Calculated properties

## OH-terminated m-HfO2(-111) (terminal OH: 2.3 nm⁻², bridging OH: 2.3 nm⁻²), C atom (bonded to H and 2 C) of intact adsorbed hexafluoroacetylacetone (enol), 0.76 nm⁻² coverage
PBEsol ΔSCF on r2SCAN+rVV10 geometries results
remark: not checked against measurements; at best metastable, as a reacted form is lower; a bond of the surface opens
shift in carbon 1s binding energy from that of carbon bonded to hydrogen and 2 carbon atoms in hexafluoroacetylacetone vapour: -2.13 eV

## clean α-Al2O3(0001), C atom (bonded to 3 H and C; 2.7 Å above the adsorbate-free surface's top heavy atom) of intact adsorbed Ru(EtCp)2, 0.73 nm⁻² coverage
PBEsol ΔSCF on r2SCAN+rVV10 geometries results
remark: not checked against measurements
core-level C 1s binding-energy shift (relative to C bonded to 3 H and C in gaseous Ru(EtCp)2): 0.35 eV

## (101) surface of α-cristobalite SiO2 with a single-silanol density of 4.9 nm⁻², C atom (in C12H15HfS; bonded to 3 H and C; one of 2 alike) of the adsorbed product of the step O-Hf(MeCp)2(OMe)* + H2S → O-Hf(MeCp)2(SH)* + MeOH (earlier: Hf(MeCp)2Me(OMe) binds at O-H and loses Me as CH4), 0.61 nm⁻² coverage
r2SCAN ΔSCF on r2SCAN+rVV10 geometries results
remark: not checked against measurements; the product may have lower forms
core-level C 1s binding-energy shift (relative to C bonded to 3 H and C in gaseous Hf(MeCp)2Me(OMe)): -0.13 eV
initial-state part of the C 1s shift (relative to C bonded to 3 H and C in gaseous Hf(MeCp)2Me(OMe)): 0.51 eV
final-state (screening) part of the C 1s shift (relative to C bonded to 3 H and C in gaseous Hf(MeCp)2Me(OMe)): -0.64 eV

## pristine rhodium (111) substrate, C atom (bonded to 3 H and C; one of 2 alike) of intact adsorbed iPrOH, 1.01 nm⁻² coverage
r2SCAN ΔSCF on r2SCAN+rVV10 geometries results
remark: not checked against measurements
core-level C 1s binding-energy shift (relative to C bonded to 3 H and C in gaseous iPrOH, after adding the adsorbate-free surface's work function): -0.87 eV
initial-state part of the C 1s shift (relative to C bonded to 3 H and C in gaseous iPrOH, after adding the adsorbate-free surface's work function): 1.30 eV
final-state (screening) part of the C 1s shift (relative to C bonded to 3 H and C in gaseous iPrOH, after adding the adsorbate-free surface's work function): -2.17 eV